SOGGA predicts that Se4SnTi (P2221, #17) has a CBM effective mass of 0.36 m_0.
r2SCAN meta-GGA gives CdGe2S2Te (P3m1, #156) a CBM effective mass of 0.24 m_0.
r2SCAN meta-GGA gives F6InNb (Fm-3m, #225) (remark: doubtful) a CBM effective mass of 7.47 m_0.
r2SCAN meta-GGA predicts that RbNaLi2S2 (P4mm) has a CBM effective mass of 0.40 m_0.
SG4 gives BrCdF5KSb (P1, #1) a CBM effective mass of 1.33 m_0.
r2SCAN meta-GGA gives BeMgSe4Zn2 (R3m, #160) a CBM effective mass of 0.17 m_0.
rMGGAC gives Li3NaTe2 (P-4m2, #115) (remark: doubtful) a CBM effective mass of 0.40 m_0.
MVS gives LiSeTeY (P3m1, #156) a CBM effective mass of 0.91 m_0.
r2SCAN meta-GGA predicts that CuF6GaK2 (C2/m, #12) has a CBM effective mass of 0.80 m_0.
r2SCAN+rVV10 predicts that AsBeCs (P63/mmc, #194) has a CBM effective mass of 0.33 m_0.
GLLB-SC gives HgPb2S2Se (P-3m1, #164) a CBM effective mass of 0.24 m_0.
HSE06 hybrid DFT predicts that AsB5N2P2 (R3m, #160) has a CBM effective mass of 0.40 m_0.
HLE16 predicts that Rb2AlH5 (P4/mmm) has a CBM effective mass of 0.56 m_0.
GGA-PBEsol predicts that BaK2Sb2Sr (P-4m2, #115) has a CBM effective mass of 0.21 m_0.
r2SCAN+rVV10+SOC predicts that AlAs6Ga4Sc (P3m1, #156) (remark: doubtful) has a CBM effective mass of 0.98 m_0.
r2SCAN meta-GGA gives AgCl6IrRb2 (I4/m, #87) (remark: doubtful) a CBM effective mass of 0.48 m_0.
HSE06 hybrid DFT gives Zn3WN4 (I-42m) a CBM effective mass of 0.63 m_0.
r2SCAN meta-GGA gives Ge4SSe2Te (R3m, #160) a CBM effective mass of 0.25 m_0.
GGA-PBEsol gives Cd3HgS3Se (P3m1) a CBM effective mass of 0.05 m_0.
vdW-DF3-opt1 gives AlBr5ClRb (P1, #1) (remark: doubtful) a CBM effective mass of 1.23 m_0.
rSCAN predicts that CsNaPRb (P63mc, #186) has a CBM effective mass of 0.18 m_0.
N12 gives CaGeO7SiZr (P1, #1) (remark: doubtful) a CBM effective mass of 3.20 m_0.
MS0 predicts that AsBr4Fr2I (I4mm, #107) has a CBM effective mass of 1.01 m_0.
vdW-DF3-opt1 gives Ba3Al2WO9 (P-3m1) (remark: doubtful) a CBM effective mass of 1.33 m_0.